Simulation summary

Within PET-MAD-S 1.6 (machine-learned potential), Fr$_{4}$TlBr$_{5}$ (space group I4) is found to have a formation energy of -1.79 eV per atom.